single Ir adatom on monolayer h-BN under 1.5% of biaxial tension / r2SCAN+rVV10 (remark: this method missed its lab check on metal adatoms; functionals disagree on its spin) / adsorption energy relative to the free atom (negative = bound): -1.151 eV
amorphous Ga$_2$O$_3$ (a-Ga$_2$O$_3$), O atom (bonded to 3 Ga at 1.82 to 1.93 Å) (the 3rd highest in coupling of 3 such), pristine structure from quench run 5 / r2SCAN with semicore states (remark: such values missed their lab check; a learned potential made the glass) / electric quadrupole coupling constant C_Q of the O-17 nucleus: 4.50 MHz
wurtzite GaN (P63mc), Li on Ga's site next to interstitial H, in its lowest form at each charge / HSE06 (remark: not checked against measurements) / CTL (0/-1) referenced to the valence band edge, cell volume changed hydrostatically by -1.5%: 0.565 eV / CTL (0/-1) referenced to the valence band edge, cell volume changed hydrostatically by +1.5%: 0.606 eV / Fermi level above E$_V$ at which the stable charge state changes between 0 and -1, with -2% biaxial strain in the (001) plane: 0.501 eV / Fermi level above E$_V$ at which the stable charge state changes between 0 and -1, with +2% biaxial strain in the (001) plane: 0.547 eV / CTL (0/-1) from the valence band edge at -1% strain, [100] uniaxial loading, most favourable orientation: 0.547 eV / CTL (0/-1) from the valence band edge at +1% strain, [100] uniaxial loading, most favourable orientation: 0.587 eV
AlN(0001) with 75% F coverage relative to the top-layer Al sites, Cl atom (bonded to B) of intact adsorbed BCl3, coverage 1.00 × 10¹⁴ cm⁻² / HSE06 ΔSCF on r2SCAN+rVV10 geometries (remark: its lab check passed, but had no case like this; the slab has an unscreened polarization field; the slab's own field lowers the top's lines by roughly 0.55 eV against the substrate's; a bond of the surface opens) / BE(Cl 2p3/2) relative to E$_{vac}$ of the surface prior to adsorption (single-line experimental calibration): 205.91 eV
HfO$_2$ (Pca2$_1$, #29), Ti substituting for Hf, charge +2, spin 1, about C1 symmetry, nucleus: Ti with 7 O at 1.91 to 2.25 Å, part of the defect, 2.25 Å from the atom with the most spin / HSE06 (remark: transition-metal guests' couplings missed their lab check; a lower, rearranged state exists; much of the isotropic part may be the PAW potential's error; the electron may be partly the host's own; the orbital term is left out, and may be large) / principal titanium-47 hyperfine parameter closest to zero: 3.17 MHz / principal value of A(⁴⁷Ti) with the second-largest magnitude: 3.34 MHz / largest-magnitude principal value of the ⁴⁷Ti hyperfine tensor: 3.59 MHz / core-polarization contribution to the ⁴⁷Ti isotropic hyperfine coupling: -1.51 MHz
reaction Ru(CH3CH)Cp(CO)2* → RuCp(CO)2* + CH3CH* on Ru(10-15) / harmonic transition-state theory on r2SCAN+rVV10//rev-vdW-DF2 (remark: the same calculation in rev-vdW-DF2 missed its lab check on barriers; an adsorbate's ring lies on the surface, and has nearly left its metal) / base-10 logarithm of the per-site reverse rate constant in s⁻¹ at 300 °C and unit coverages: -1.0
clean bixbyite Y$_2$O$_3$(111) surface, Cl atom (bonded to 3 Y of the surface) of reacted HfCl4 (split into Cl3Hf (on O and Y) and Cl (on Y)), coverage 0.52 × 10¹⁴ cm⁻² / r2SCAN on r2SCAN+rVV10 geometries (remark: other products may be lower) / ground-state QTAIM charge of Cl: -0.80 e / QTAIM charge of Cl in the presence of the core hole, including the hole's charge: 0.00 e / core-hole-induced increase in the adsorbate's Bader electron count (overestimates CT): 0.16
F/Si(100)-(2×1) (1 ML, one F per dimer atom), C atom (in C2H6N; bonded to 3 H and N; one of 2 alike) of reacted ZrCp(NMe2)3 (split into C9H17FN2Zr (with F from the slab, on F) and C2H6N (on Si)), coverage 0.85 × 10¹⁴ cm⁻² / r2SCAN ΔSCF on r2SCAN+rVV10 geometries (remark: its lab check passed, but had no case like this; other products may be lower) / BE(C 1s) relative to E$_{vac}$ of the surface prior to adsorption (single-line experimental calibration): 291.02 eV
wurtzite GaN co-doped with Mg (12.5% of cation sites) and Sn (12.5% of cation sites), 0 GPa, Ga$_{36}$Mg$_6$Sn$_6$N$_{48}$ quasirandom supercell, single configuration, one polar domain / LDA (remark: not checked against measurements) / stress-form piezoelectric constant (e33): 1.09 C m⁻² / stress-form piezoelectric constant (e31): -0.53 C m⁻² / stress-form piezoelectric constant (e15): -0.36 C m⁻² / e31,f piezoelectric coefficient of a substrate-clamped film: -0.86 C m⁻²
N at the coincidence-site-lattice interface Rh(111)/bcc Ta(110), solute coverage 1 atom per 0.75 nm², 6:5 coincidence cell, 19.5° rotation, Ta strained -0.4% and -2.4% / RPBE (remark: the same calculation in r2SCAN missed its lab check; an idealized interface, with no sites tried inside the Ta; the conductor would break within itself first) / Rice-Wang ΔW$_{sep}$ per solute, solute retained on the cleaved Ta surface (< 0 embrittling): -1.04 eV
hydroxylated (0001) slab of hexagonal La$_2$O$_3$ (OH coverage: 10.0 nm⁻²), C atom (bonded to O and 2 C, and to O of the surface) of intact adsorbed acetylacetone (enol), coverage 0.83 × 10¹⁴ cm⁻² / r2SCAN on r2SCAN+rVV10 geometries (remark: one of several forms of this termination; the surface is metastable, as it has a lower form; at best metastable, as a reacted form is lower; a bond of the surface opens; a little less sure, as it converged slowly) / QTAIM charge of C in the presence of the core hole, including the hole's charge: -0.06 e / core-hole-induced increase in the adsorbate's Bader electron count (overestimates CT): 0.66
the aqueous cleavage of the Ge-Ge bond of Ge(OGeH3)3-GeH3 (a cluster model of germanium under its native oxide) by HF2⁻, 3 further explicit waters, etchant at 1 mol/L, associative path / ωB97M-V/SMD//B3LYP-D4 (remark: this method missed its lab check) / electronic energy of the reactant complex relative to the isolated reactants: -45.9 kJ mol⁻¹ / electronic energy of the first saddle point (Ge–F bond formation) measured from the separated reactants: -15.0 kJ mol⁻¹ / electronic energy ΔE of the first intermediate (an adduct) with the separated reactants as zero: -37.0 kJ mol⁻¹ / electronic energy of IM2 (bond cleaved, new group attached to the centre) with respect to the isolated reactants: 70.8 kJ mol⁻¹ / electronic energy of TS3 (H transfer) relative to the separated reactants: 77.0 kJ mol⁻¹ / electronic energy of the exit-channel complex relative to the separated-reactant asymptote: -73.7 kJ mol⁻¹
TiN (Fm$\bar{3}$m, #225), (100) cleavage through a layer of substitutional Mo on Ti sites, Mo sheet, 2.79 per nm² or 1 per 4 primitive cells of the plane, charge-balanced cell, cut between atomic planes 2.12 Å apart, Ti and N outermost on either side, Mo still inside the crystal prior to cleavage / r2SCAN / Bader charge on Mo: 1.44 e / d$_{min}$(Mo-N): 2.167 Å / dilation normal to the plane of the sheet: 0.04 Å
β-Si$_3$N$_4$(0001) surface with 6.0 Si-H and 6.0 NH groups per nm², etch step (*N)2(*NH)SiH + HF(g) + H2O(g) → (*N)(*NH)SiHF + *NH + H2O(g) (HF breaking the Si-N back bond (to *N), with H2O as the proton's relay), 1.50 nm² supercell / r2SCAN+rVV10 (remark: not checked against measurements; a better way to the gas may need less) / energy required to desorb the volatile reaction product: 0.32 eV
amorphous indium gallium zinc oxide with an atomic ratio of In:Ga:Zn = 3:2:1, O atom (bonded to 2 In, 1 Ga and 1 Zn at 1.98 to 2.16 Å), pristine structure from quench run 6 / LAK on r2SCAN geometries (remark: such values missed their lab check; a learned potential made the glass; the sign means little, as η is near 1) / electric quadrupole coupling constant C_Q of the O-17 nucleus: 1.67 MHz
dissociation of adsorbed SiH$_2$I$_2$ into adsorbed SiH$_2$I and I on the Br-covered, Si-terminated Mo$_3$Si(110) surface (7.4 Br nm⁻²), 1.35 nm² surface supercell / r2SCAN+rVV10//rev-vdW-DF2 (remark: the same calculation in rev-vdW-DF2 missed its lab check on clean surfaces' barriers; the layer rearranges into a higher form than its reference, and a lower one may exist) / forward barrier E$_a$,fwd, referenced to the adsorbed reactant: 1.83 eV / reverse reaction barrier with respect to separately adsorbed products: 0.84 eV
the gas-phase insertion SiF4 + SiF2 → SiF3SiF3 / transition-state theory with Eckart tunneling on ωB97M-V//ωB97X-D3(BJ) (remark: this method missed its lab check on rates; may be far slower at low pressure) / log10 k at 100 °C (high-pressure limit, k in cm³ molecule⁻¹ s⁻¹): -25.9 / log10 k at 200 °C (high-pressure limit, k in cm³ molecule⁻¹ s⁻¹): -23.3 / log10 k at 300 °C (high-pressure limit, k in cm³ molecule⁻¹ s⁻¹): -21.6 / log10 k at 400 °C (high-pressure limit, k in cm³ molecule⁻¹ s⁻¹): -20.4
($\bar{1}$11) face of bare monoclinic ZrO$_2$, ordered monolayer of the amine C10H6F17N (R-NH2 → RNH2*, R = 1H,1H,2H,2H-perfluorodecyl), coverage 3.38 molecules nm⁻², 3 per surface cell / BEEF-vdW on rev-vdW-DF2 geometries (remark: not checked against measurements) / reaction energy per molecule relative to the uncoated surface and gas-phase molecules (negative = favorable): -1.59 eV
am-SiO$_2$ with a surface concentration of 4.1 Si-CH$_3$ moieties per nm², O atom (in C12H28HfO4; bonded to C and Hf, and to Si of the surface) of reacted Hf(OiPr)4 (split into C9H21HfO3 (on O) and C3H7O (on Si)), coverage 0.34 × 10¹⁴ cm⁻² / HSE06 ΔSCF on r2SCAN+rVV10 geometries (remark: not checked against measurements; one small patch, and a learned potential made the glass; other products may be lower) / core-level O 1s binding-energy shift (relative to O bonded to C and Hf in gaseous Hf(OiPr)4): 1.22 eV
aqueous conversion of [Ce(NO3)(H2O)8]³⁺ (tricapped trigonal prismatic, singlet, ligand bound by 1 O) to [Ce(NO3)(H2O)6]³⁺ (dodecahedral, singlet, ligand bound by 2 O), balanced by liquid water; ligand, in any protonation state: nitrate / LC-ωPBE-D3(BJ)/SMD//B3LYP-D4 with no outer waters (remark: not checked against measurements) / standard Gibbs energy difference (products − reactants) at 25 °C: -18.0 kJ mol⁻¹
isolated Rh adatom at the A step of stepped Ni(111) (square microfacet) / transition-state theory on r2SCAN+rVV10 with RPBE's prefactor (remark: this method missed its lab check on barriers; the prefactor is assumed, and may be tenfold off; only a scale, as the barrier is under 3 kT) / exchange rate per path for step descent at 250 °C: 1.1e+11 s⁻¹ / exchange rate per path for step descent at 400 °C: 2e+11 s⁻¹
B3 AlAs, As-site vacancy, total magnetic moment 0 μB for q = +1 and 1 μB for q = 0 / r2SCAN (remark: one charge is never the lowest (negative U); such values missed their lab check) / PL band width W(0 K) for hole capture by the 0 state: 0.21 eV
4H-SiC (P63mc) doped with vanadium to 3.0×10²¹ cm⁻³ (6.25% of the silicon sites), periodic array of neutral dopants, site beside 4 C (quasi-cubic), at the undoped r2SCAN lattice, no spin-orbit coupling / TASK on r2SCAN geometries (remark: not checked against measurements) / band center of the lowest majority-spin V d-derived CB state above the valence-band maximum: 3.24 eV / lowest majority-spin conduction-band V d level, bottom relative to E$_{VBM}$: 2.59 eV / top of the lowest vanadium d level, majority spin, in the conduction band, above the valence band edge: 3.67 eV / occupation of the lowest conduction-band V d level in the majority spin channel: 0.0 % / percentage of the lowest majority-spin V d level in the conduction band residing on V: 63 %
SiC (P6$_3$mc, #186), Al_Si at the Si core of the basal-plane 90° Shockley partial dislocation, 4H polytype, Burgers vector 1/3⟨1-100⟩, line along ⟨11-20⟩, glide plane (0001), core structure: glide set, with the single-period reconstruction, one defect per 12.3 Å of line / HSE06 on r2SCAN geometries (remark: the same calculation in r2SCAN missed its lab check in Si) / dislocation binding energy for a Fermi level 0.76 eV above the valence band maximum, positive if attractive: 1.66 eV / dislocation binding energy for a Fermi level 2.61 eV above the valence band maximum, positive if attractive: 0.47 eV